First-principles data

| compound | space group | case | method | remark | (+/0) charge transition level above the VBM [eV] | (+/0) charge transition level below the CBM [eV] | (0/-) charge transition level above the VBM [eV] | (0/-) charge transition level below the CBM [eV] |
|---|---|---|---|---|---|---|---|---|
| Ba3Sc4O9 | No. 166 | potassium-on-barium substitution, site 6c at 0 0 0.42 | hybrid DFT (HSE06) | further charges may be stable | 0.28 | 4.67 | 0.34 | 4.62 |